{"compound": "SiH(NMe2)3 adsorbed on Si(111), with one H on each top Si atom", "system": "coverage 0.87 per nm², intact", "method": "r2SCAN+rVV10", "shortest nonbonded Si···H distance between adsorbate Si and surface H [Å]": 3.00, "maximum change in C–H bond length upon adsorption [Å]": -0.011}